crystal & system & functional & mean bond length from Cr to the ligand's O on N [Å] & average Cr–O(hydroxide) bond length [angstrom] & ⟨r(Cr–OH2)⟩ [angstrom] & number of hydrogen bonds donated to outer-sphere water molecules & hydrogen-bond number N$_{HB}$ (donor: outer waters, acceptor: solute) \\
\hline
Cr(NH$_2$OH)(OH)(H$_2$O)$_4$²⁺ (aq) & octahedral, quartet, ligand bound by 1 O on N, protonated at amine N; ligand, in any protonation state: hydroxylamine & B3LYP-D4/C-PCM with 12 explicit outer waters & 1.975 & 1.929 & 2.027 & 9 & 3 \\